| Compound | Case | Theory | Remark | d(Pt–O) at the transition state for the bond being cleaved [Å] | TS O···H distance (bond formation) [Å] | Rigid-slab imaginary frequency at the first-order saddle point, given as a positive number [1/cm] | net adsorbate charge at the transition state from Bader analysis [e] | Zero-point energy contribution to the forward activation barrier [eV] |
|---|---|---|---|---|---|---|---|---|
| the reaction Pt(acac)* + H* → Pt* + Hacac* on Si-terminated PtSi(011) (axes b < a < c) | Hacac: acetylacetone (enol), acac: acetylacetonate | rev-vdW-DF2 | the barrier may be far too high, as the path may not begin at the reactant's lowest pose | 3.99 | 1.21 | 984 | -1.35 | -0.08 |